formula, space group, expt., method, result
Cs2AgInCl6 double perovskite, -, -, r²SCAN+rVV10, volumetric mass density 4.11 g/cm³; decomposition energy (negative if stable) -22 meV atom⁻¹; E_coh per atom 3.28 eV per atom
Zn4Si2O7(OH)2·H2O, Imm2, "density = 3.482 g/cm³ (hemimorphite, 298 K, X-ray diffraction)", r²SCAN+rVV10, volumetric mass density 3.52 g/cm³; decomposition energy (negative if stable) 17 meV atom⁻¹; E_coh per atom 4.62 eV per atom
Tl3LaCu2Te4, C2/m, -, r²SCAN+rVV10, volumetric mass density 7.32 g/cm³; decomposition energy (negative if stable) 45 meV atom⁻¹; E_coh per atom 3.58 eV per atom
SrNi2B2N, I4/mmm, -, r2SCAN, electrical resistivity at 300 K 36.6 uOhm cm